Simulation summary

When the band of the O-H stretch of hydrogen-bonded OH bonded to Si (the higher in wavenumber of 2 such; one mode per cell) at the reacting site before the step O-H* + O-SiCl3* → (O)2SiCl2* + HCl (earlier: SiCl4 binds at O-H and loses Cl as HCl) on amorphous SiO₂ slab bearing 4.1 OH per square nanometer of surface (simulation cell of 1.5 nm²) is calculated with r2SCAN+rVV10 (remark: not checked against measurements; one small patch, and a learned potential made the glass), the I_IR per cell (E ⊥ surface) is 32 km/mol.

We ran GGA-PBEsol on the band of the rock of CH3 bonded to C (mixed with the rock of CH2 bonded to C and N; the 3rd highest in wavenumber of 3 such; 2 modes per cell) at the reacting site after the step N-H* + Hf(NEtMe)4 → N-Hf(NEtMe)3* + HNEtMe on NH₂/NH-terminated β-Si₃N₄(0001) (6.0 NH₂ nm⁻², 6.0 NH nm⁻²) (simulation cell of 1.5 nm²) (remark: not checked against measurements; the product may have lower forms) and found that its I_IR per cell (E ⊥ surface) is 1.7 km/mol.

We ran rev-vdW-DF2 on the band of the antisymmetric stretch of H bonded to B and Si (mixed with the symmetric stretch of H bonded to B and Si; one mode per cell) at the reacting site after the step B2H6(g) → BH3* + BH3(g) (at the two atoms of one dimer (bare Si and bare Si)) on Si(001)-(2×1) surface terminated with hydrogen except at the reaction site (simulation cell of 2.4 nm²) (remark: not checked against measurements; the product may have lower forms) and found that its I_IR per cell (E ⊥ surface) is 1.9 km/mol.

We ran GGA-PBEsol on the band of the antisymmetric Ge-H stretch of GeH3 bonded to Ge (2 modes per cell) at the reacting site before the step GeH3* → GeH* + H2(g) (at the two atoms of one dimer (Ge-GeH3 and Ge-H)) on Ge(001)-(2×1) surface terminated with hydrogen except at the reaction site (simulation cell of 2.6 nm²) (remark: not checked against measurements) and found that its I_IR per cell (E ⊥ surface) is 7.0 km/mol.

We ran GGA-PBEsol on the band of the O-H stretch of OH bonded to Hf (3 modes per cell) on OH-covered monoclinic HfO₂(1̄11) (2.3 terminal OH nm⁻², 2.3 bridging OH nm⁻²) (simulation cell of 1.3 nm²) (remark: not checked against measurements) and found that its I_IR per cell (E ⊥ surface) is 32 km/mol.

We ran GGA-PBEsol on the band of the Al-N stretch of NH2 bonded to Al (mixed with the motion of the slab's own bonds; one mode per cell) at the reacting site after the step N-H* + Hf(NMe2)4 → N-Hf(NMe2)3* + HNMe2 on (101̄0) surface of AlN with one NH₂ group bonded to each outermost aluminum and one hydrogen atom to each outermost nitrogen (simulation cell of 0.9 nm²) (remark: not checked against measurements; the product may have lower forms) and found that its I_IR per cell (E ⊥ surface) is 13 km/mol.